Calculated properties

According to r2SCAN, the (010) surface of MgCdZnTe3 (Cm) (8.9 Å film) has a surface energy per unit area of 0.3 J m⁻². According to PBEsol, a neutral Cu-on-Zn antisite (5-fold site) in Ca2Cu4Zn3Al (P-4m2) (30-atom cell, from the pure elements) has a defect formation energy of 0.4 eV.